monoclinic Pd-Sn-Bi compound Pd₆SnBi₂ [No. 8], As replacing Sn, 1 in 4 by PBEsol (remark: doubtful) → ΔE_sub 1.22 eV
baddeleyite-type TaNO, As replacing N, 1 in 16 by PBEsol (remark: doubtful: the cell isn't fully relaxed) → ΔE_sub 5.84 eV
tetragonal Li₂MgTiO₄ (lithium magnesium titanium oxide) [No. 119], neutral Ti antisite on the Mg site, 40-atom cell, from the pure elements by r2SCAN → defect formation energy -0.48 eV
hexagonal Pd-Au-In compound Pd₅AuIn₃ [No. 193], neutral Au vacancy, 36-atom cell, from the pure elements by MACE-MPA-0 (machine-learned potential) → defect formation energy 0.71 eV
monoclinic Zr₂CoGe₂ (zirconium cobalt germanide) [No. 12], (010)-oriented surface, 5.9 Å film by r2SCAN → surface energy σ 2.22 J m-2
AgSbSe [Pnma], (010) surface, 10.7 Å film by MS-B86bl (remark: doubtful: it includes the strain energy of another functional's geometry) → surface energy σ 0.25 J m-2
NiBiSe (nickel bismuth selenide), thin (001)-oriented layer, about 9 Å thick, with As for the outermost Bi by LDA → work function φ 4.83 eV
tetragonal YRuIrSi₂ (yttrium ruthenium iridium silicide) [No. 119] by MACE-MPA-0 (machine-learned potential) → K0 159 GPa
Cu3Au-type Ni₃Sn, Zn replacing Sn, 1 in 8 by SCAN (remark: doubtful: it includes the strain energy of another functional's geometry) → ΔE_sub 0.51 eV
trigonal MoSiGe [No. 153] by vdW-DF3-opt1 → ΔH_mix relative to MoSi₂ (P6222) and MoGe₂ (P6222) 28.18 meV/atom
monoclinic CsGaSe₂ (cesium gallium selenide) [No. 15], Si replacing Ga, 1 in 8 by r2SCAN → ΔE_sub 2.02 eV
monoclinic In₂Ga₂AsSb₃ [No. 6], neutral interstitial As, 32-atom cell by r2SCAN+rVV10 → total spin moment per cell 1 Bohr magnetons, highest spin moment of any atom 0.176 Bohr magnetons